Task: estimate the DD-PBE0 on HSE06 geometries result for a complex of a phosphorus dopant on a silicon site and a carbon dopant on an oxygen site (P_Si–C_O) in α-quartz SiO₂ (charge 0, spin 1/2, about C1 symmetry, nucleus: O with 2 Si at 1.60 to 1.62 Å, 2.77 Å from the atom with the most spin).
Answer: isotropic ¹⁷O hyperfine coupling a -1.88 MHz, axial ¹⁷O hyperfine coupling b (A∥ = a + 2b) -0.88 MHz, quadrupole coupling eQVzz/h of ¹⁷O -5.39 MHz and net spin on the atom (in its Voronoi cell) 0.004 electrons

Task: estimate the transition-state theory with Eckart tunneling on ωB97M-V//ωB97X-D3(BJ) result for the gas-phase ligand-exchange reaction GeCl₄ + Al(CH₃)₃ → GeCl₃CH₃ + Al(CH₃)₂Cl (remark: not checked against measurements).
Answer: log10 of the reaction probability per collision (100 °C, high-pressure limit) -12.7, log10 of the reaction probability per collision (200 °C, high-pressure limit) -11.2, log10 of the reaction probability per collision (300 °C, high-pressure limit) -10.2 and log10 of the reaction probability per collision (400 °C, high-pressure limit) -9.5

Q: What does r2SCAN+rVV10 with HSE06 band edges give for Sn on S's site in 3R-MoS2 (R3m) (on the 3a site with 3 Mo neighbours at a mean 2.40 Å, in the growth that favours it most, with chemical potentials relative to the elements of 0 eV for Sn and -1.49 eV for S) (remark: not converged with the cell's size; the defect may not keep this charge in a larger cell; not checked against measurements)?
A: The formation energy with Fermi level at valence band top (charge +2) is 1.85 eV.

Q: What does HSE06 on r2SCAN+rVV10 geometries give for a freestanding ZrO₂ membrane with (101) faces and 8 cation layers, derived from the polar oIII polymorph (Pca2_1) (polar axis: c, biaxial strain: +3%, adsorbates: none) (remark: this method missed its lab check; it may have no barrier to the lower form; only metastable; the k-mesh can miss a band edge)?
A: The ionisation energy (from the bulk band edge, polarization's positive face) is 6.49 eV and the ionisation energy (from the bulk band edge, polarization's negative face) is 7.46 eV.

Q: What does r2SCAN+rVV10 give for the reaction [C5H13O2Si]* + Ru(EtCp)2 → EtCp* + [C5H13O2Si]Ru(EtCp)* (Ru(EtCp)2 = bis(ethylcyclopentadienyl)ruthenium) at a full inhibitor layer of trimethoxy(propyl)silane (bound by Si(nPr)(OMe)3 → SiC5H13O2* + CH2O* + ½ H2; 2.0 per nm²) on pristine Mo(110) (1.54 nm² supercell) (remark: not checked against measurements; from a constrained structure, not a true saddle)?
A: The transition-state energy (relative to the separated reactants) is 3.30 eV and the activation barrier (from the adsorbed state) is 4.08 eV.

Task: estimate the PBE0-D3(BJ) result for the gas-phase reaction Mn(iPr-amd)2 + H2O → Mn(OH)(iPr-amd) + HiPr-amd (iPr-amd: N,N'-diisopropylacetamidinato) (remark: not checked against measurements).
Answer: reaction enthalpy at 298 K 53.6 kJ/mol and reaction entropy at 298 K and 1 bar 53 J/(mol K)

Task: estimate the HSE06 on r2SCAN geometries result for the CTB on (111) in BAs (F-43m) (rotation twin, 3% tensile strain normal to the plane, including the work done against that constant stress, repeat distance 34 Å) (remark: not checked against measurements).
Answer: calculated band gap without the fault 1.767 eV

Q: What does r2SCAN ΔSCF give for an O atom (neighbours Ga at 1.83 Å (which has 4 O), Ga at 1.83 Å (4 O), In at 2.28 Å (6 O)) in amorphous InGaZnO4 of low density (5.24 g/cm³) (defect-free, quenched sample 7) (remark: not checked against measurements; a learned potential made the glass)?
A: The core-level O 1s binding-energy shift (relative to its element's mean in the defect-free film) is 0.10 eV.

Q: What does PBEsol + Boltzmann transport with a constant mean free path give for CaZn₂Ge₂ (I4/mmm) (r2SCAN lattice parameters and atomic positions) (remark: the same calculation in r2SCAN missed its lab check; a component's sign depends on the scattering that is assumed)?
A: The ordinary weak-field Hall coefficient at 295 K (negative if electron-like) (field along a) is 0.741 ×10⁻¹⁰ m³/C, the ordinary weak-field Hall coefficient at 295 K (negative if electron-like) (field along c) is -3.29 ×10⁻¹⁰ m³/C and the ordinary weak-field Hall coefficient at 295 K (negative if electron-like) (averaged over directions) is -0.604 ×10⁻¹⁰ m³/C.

Task: estimate the GGA-PBEsol result for the band of the rock of CH3 bonded to Si (the highest in wavenumber of 3 such; 3 modes per cell) at the reacting site after the step SiMe3(NMe2) → SiMe3* + NMe2* on clean monoclinic HfO₂(-111) surface (cell area 1.3 nm²) (remark: not checked against measurements; the product may have lower forms).
Answer: infrared intensity (per cell, field normal to the surface) 6.5 km/mol

Task: estimate the r²SCAN result for interstitial C at the metastable form of the coincidence interface of C54 TiSi2(001) with N-terminated wurtzite AlN(000-1) (0.79 nm² per solute atom, 4:9 coincidence of surface unit cells, 0.1° in-plane rotation, strain in AlN of 2.5% and 1.9%, a-axis shortest and c-axis longest) (remark: this method missed its lab check; an idealized interface, with no sites tried inside the AlN; the clean interface may be only metastable; the fracture surfaces are metastable; may not be fully relaxed; the conductor would break within itself first; includes a transfer of charge that parted faces wouldn't have).
Answer: Rice-Wang change in the work of separation per solute atom (negative if embrittling) (solute on the AlN fracture surface) -0.88 eV and change in the work of separation per area (solute on the AlN fracture surface) -0.18 J/m²

Task: estimate the CCSD(T)//ωB97X-D3(BJ) result for the unimolecular decomposition of IrCl₂Br₂(g) to IrClBr₂(g) and Cl(g) (remark: not checked against measurements; a ground state's spin is unsure).
Answer: bond dissociation energy at 0 K 2.17 eV